Computed values

Within transition-state theory on r2SCAN+rVV10, the reaction MoOCl4 → MoOCl3* + Cl* (with one of the surface's O pulled off it and onto the Mo in the product's settled form) on amorphous HfO2 bearing 6.7 fluorine atoms per square nanometer (1.19 nm² surface unit cell, gas-phase pressure of 10 Pa) (remark: this method missed its lab check on sticking probabilities; a lower path may exist; an unconfirmed saddle; one patch of a glass that a learned potential made; the product can fall back, so it assumes a further step that takes 1 s; the slab has a lower form; with estimated vibrations) is found to have a log10(r_net / s⁻¹) per site at 150 °C, competing reactions neglected of 1.5, a log10(r_net / s⁻¹) per site at 250 °C, competing reactions neglected of 3.3, a log10(r_net / s⁻¹) per site at 350 °C, competing reactions neglected of 2.2 and a log10(r_net / s⁻¹) per site at 450 °C, competing reactions neglected of 0.2.
Within transition-state theory on HSE06-D3(BJ)//r2SCAN+rVV10, the reaction Co(CO)3(NO) → Co(CO)2(NO)* + CO at a full inhibitor layer of (dimethylamino)trimethylsilane (bound by SiMe3(NMe2) + H* → SiC3H9* + C2H7N; 0.7 per nm²) on methylated amorphous SiO2 (a model of SiOCH), with 2.8 Si-CH3 and 1.4 OH per nm² (1.45 nm² cell, gas at 10 Pa) (remark: not checked against measurements; from a constrained structure, not a true saddle; its electronic state is in doubt; one patch of a glass that a learned potential made; the slab may have a lower form; with estimated vibrations) is found to have a log10(r_net / s⁻¹) per site at 150 °C, competing reactions neglected of -8.8, a log10(r_net / s⁻¹) per site at 250 °C, competing reactions neglected of -7.0 and a log10(r_net / s⁻¹) per site at 350 °C, competing reactions neglected of -5.8.
The reaction HfCl4 → HfCl3* + Cl* at a full inhibitor layer of (3-aminopropyl)triethoxysilane (bound by APTES → SiC7H18NO2* + C2H5O*; 1.3 per nm²) on bare W(110) (1.48 nm² cell, gas at 10 Pa) was studied in transition-state theory on optB88-vdW//r2SCAN+rVV10 (remark: not checked against measurements; from a constrained structure, not a true saddle; the inhibitors move aside, over an unknown barrier; the product can fall back, so it assumes a further step that takes 1 s; the reference layer relaxed to a lower form; the top may be a constrained point on the way into the layer; with estimated vibrations), where its log10(r_net / s⁻¹) per site at 150 °C, competing reactions neglected equals -2.8, its log10(r_net / s⁻¹) per site at 250 °C, competing reactions neglected equals -3.0 and its log10(r_net / s⁻¹) per site at 350 °C, competing reactions neglected equals -4.6.
The reaction RuCpEt(CO)2 → RuC9H10O2* (in which its C bonds to the surface's N; RuCpEt(CO)2 = dicarbonyl(cyclopentadienyl)(ethyl)ruthenium) on TiN (100), bare (1.16 nm² surface unit cell, gas-phase pressure of 10 Pa) was studied in transition-state theory on rev-vdW-DF2//r2SCAN+rVV10 (remark: this method missed its lab check on sticking probabilities; the product can fall back, so it assumes a further step that takes 1 s; the saddle may be that of another motion), where its log10(r_net / s⁻¹) per site at 150 °C, competing reactions neglected equals -4.4, its log10(r_net / s⁻¹) per site at 250 °C, competing reactions neglected equals -6.6, its log10(r_net / s⁻¹) per site at 350 °C, competing reactions neglected equals -8.1 and its log10(r_net / s⁻¹) per site at 450 °C, competing reactions neglected equals -9.2.